DFT results

Formula  Space group  System  Theory  Remark  Vacuum work function [eV]  experiment
(100)-oriented RhLaSi₃ surface  I4mm, tetragonal  8.5 Å film  optB88-vdW  -  4.17  -
L12 Ni3Fe  Pm-3m  (111) surface, 10.2 Å film  PBE  -  5.02  -
(112̄0)-oriented 211 MAX phase vanadium aluminum carbide surface  -  7.2 Å film  PBE  -  3.46  -
(110)-oriented AlCu₂Mo surface  P4/mmm, tetragonal  7.9 Å film  PBE  -  4.42  -
Ge3SSeTe  P3m1  sheet, 2 layers  r²SCAN+rVV10  doubtful  5.86  -
HfSe  P-6m2  (11-20) surface, 5.2 Å film  LDA  -  3.94  -
(0001)-oriented δ-Ni₂Al₃ surface  P3̄m1, trigonal  9.8 Å film  PBE  -  4.04  -
(001)-oriented FeSi-type cobalt monosilicide surface  -  8.9 Å film  PBE  -  4.52  CoSi (P213): work function 4.87 eV (polycrystal)
(0001)-oriented trigonal tellurium surface  -  4.0 Å film  r2SCAN  -  4.31  Te (P3121): work function 4.73 eV (thermal work function)
(110)-oriented face-centered cubic cobalt surface  -  8.7 Å film  PBE  -  4.45  Co (fcc, Fm-3m): work function 5 eV
NiPt  -  (110) film, about 12 Å thick ({100} on the underlying cubic axes), with Cu for the outermost Pt  PBE  -  4.68  -
Z phase (CrNbN)  -  (100) surface plane, 7.5 Å film  PBEsol  doubtful: the cells may be in different spin or electronic states, so their differences needn't come from the stated change  4.00  -